DFT results

Measurements on unstrained HfO2 (phase not stated) find an electronic permittivity of 4 (refractive index squared) and a refractive index of 1.95 (infrared). DFT-PBEsol predicts that hafnium dioxide (HfO2) [Pca21, orthorhombic] ([100] axis strained by +2%, remaining dimensions unchanged) has a lowest optical phonon at the zone centre (negative if imaginary) of 119.0 cm⁻¹, a mean electronic relative permittivity of 5.065 and a long-wavelength refractive index (mean over directions) of 2.251.
PET-OMat-S (machine-learned potential) predicts that ZrV3O8 [P-4m2] has a lowest optical phonon at the zone centre (negative if imaginary) of -278.4 cm⁻¹.
DFT-PBE gives a two-dimensional (2D) nanosheet of niobium(IV) selenide (NbSe2) (both in-plane lattice constants changed by +1.2%) a lowest optical phonon at the zone centre (negative if imaginary) of 122.0 cm⁻¹.
MACE-MPA-0 (machine-learned potential) predicts that ScTaCO [P-6m2, hexagonal] has a lowest optical phonon at the zone centre (negative if imaginary) of 76.33 cm⁻¹.
rigid-ion Morse (force field) gives the strontium titanium tin oxide Sr2TiSnO6 [I4/m, tetragonal] ([100] axis strained by +1.6%, remaining dimensions unchanged) (remark: doubtful: this method may have relaxed the cell to another structure than the given one) a lowest optical phonon at the zone centre (negative if imaginary) of 35.16 cm⁻¹.
CHGNet 0.3.0 (machine-learned potential) gives a sheet of Al2SeS a lowest optical phonon at the zone centre (negative if imaginary) of 34.48 cm⁻¹.
PET-OMAD-S (machine-learned potential) predicts that InAlPAs [P3m1, trigonal] has a lowest optical phonon at the zone centre (negative if imaginary) of 62.30 cm⁻¹.
EAM (force field) predicts that B2 TaMo (+1% (111) biaxial strain) has a lowest optical phonon at the zone centre (negative if imaginary) of 165.3 cm⁻¹.
DFT-PBE predicts that PbZn2SSe2 [P-3m1] has a lowest optical phonon at the zone centre (negative if imaginary) of -116.5 cm⁻¹.
DFT-PBEsol predicts that Cd2SeTe [R3m, rhombohedral] has a lowest optical phonon at the zone centre (negative if imaginary) of 30.12 cm⁻¹.
MACE-MPA-0 (machine-learned potential) gives Zr4O7S [Pmm2, orthorhombic] a lowest optical phonon at the zone centre (negative if imaginary) of -115.6 cm⁻¹.
PET-OMAD-S (machine-learned potential) predicts that Ge2Si4C [Cm, monoclinic] has a lowest optical phonon at the zone centre (negative if imaginary) of 81.02 cm⁻¹.
MACE-MPA-0 (machine-learned potential) predicts that the barium calcium lead sulfide BaCa2PbS [P4/mmm, tetragonal] has a lowest optical phonon at the zone centre (negative if imaginary) of -62.49 cm⁻¹.
revPBE predicts that the iridium zinc boride Ir2ZnB2 [I4/mmm, tetragonal] has a lowest optical phonon at the zone centre (negative if imaginary) of 129.3 cm⁻¹.
optB86b-vdW predicts that anatase TiO2 [I41/amd] has a lowest optical phonon at the zone centre (negative if imaginary) of 135.9 cm⁻¹.
DFT-PBE gives the potassium niobium selenide KNbSe2 [P63/mmc, hexagonal] a lowest optical phonon at the zone centre (negative if imaginary) of 37.15 cm⁻¹.
DFT-PBEsol predicts that CsZnBr3 [P63/mmc] has a lowest optical phonon at the zone centre (negative if imaginary) of 32.45 cm⁻¹.
DFT (r2SCAN) predicts that CdZnSe2 [P3m1] has a lowest optical phonon at the zone centre (negative if imaginary) of 42.51 cm⁻¹.
DFT-PBE gives vanadium(IV) oxide (VO2) [P42/mnm, tetragonal] (constrained to the SnO2 lattice) a lowest optical phonon at the zone centre (negative if imaginary) of -381.1 cm⁻¹.
DFT-PBEsol gives the indium aluminum phosphide InAlP2 [P3m1, trigonal] a lowest optical phonon at the zone centre (negative if imaginary) of 72.74 cm⁻¹ and a mean electronic relative permittivity of 9.404.
DFT (r2SCAN) predicts that bromargyrite (silver monobromide) (-1% (111) biaxial strain) has a lowest optical phonon at the zone centre (negative if imaginary) of 82.63 cm⁻¹.
MACE-MPA-0 (machine-learned potential) predicts that the indium aluminum nitride InAlN2 [P3m1, trigonal] ([0001] axis strained by +1.5%, remaining dimensions unchanged) has a lowest optical phonon at the zone centre (negative if imaginary) of 138.5 cm⁻¹.
MACE-MPA-0 (machine-learned potential) predicts that w-indium mononitride (-1.5% (11-20) biaxial strain) has a lowest optical phonon at the zone centre (negative if imaginary) of 89.51 cm⁻¹.
DFT (r2SCAN) predicts that betaII-trilithium vanadate has a lowest optical phonon at the zone centre (negative if imaginary) of 145.1 cm⁻¹, a mean electronic relative permittivity of 3.063 and a long-wavelength refractive index (mean over directions) of 1.750.
MACE-MPA-0 (machine-learned potential) predicts that Co3Cu3Al2 intermetallic [Fmmm, orthorhombic] has a lowest optical phonon at the zone centre (negative if imaginary) of 37.44 cm⁻¹.
PET-OMAD-S (machine-learned potential) gives a two-dimensional (2D) nanosheet of cupric telluride (CuTe) (both in-plane lattice constants changed by +0.5%) a lowest optical phonon at the zone centre (negative if imaginary) of 63.68 cm⁻¹.
DFT (LDA) predicts that strontium dichloride (SrCl2) [Pnnm, orthorhombic] (constrained to the CaCl2 lattice) has a lowest optical phonon at the zone centre (negative if imaginary) of -49.75 cm⁻¹.
rigid-ion Morse (force field) predicts that titanium orthosilicate (TiSiO4) [R-3m, rhombohedral] has a lowest optical phonon at the zone centre (negative if imaginary) of -174.8 cm⁻¹.
DFT (LDA) predicts that the zirconium titanium cobalt antimonide ZrTiCo2Sb2 [P-4m2, tetragonal] has a lowest optical phonon at the zone centre (negative if imaginary) of 109.4 cm⁻¹.
MACE-MPA-0+D3(BJ) (machine-learned potential) gives Mo2Se3Te [P3m1] (-0.5% uniaxial strain along [11-20]) a lowest optical phonon at the zone centre (negative if imaginary) of 20.79 cm⁻¹.
SevenNet-0 (machine-learned potential) predicts that Ru7Ir3 [P-6m2] has a lowest optical phonon at the zone centre (negative if imaginary) of 23.33 cm⁻¹.
DFT-PBE gives Y2STe2 [P-6m2, hexagonal] a lowest optical phonon at the zone centre (negative if imaginary) of 40.32 cm⁻¹, a mean electronic relative permittivity of 7.284 and a long-wavelength refractive index (mean over directions) of 2.699.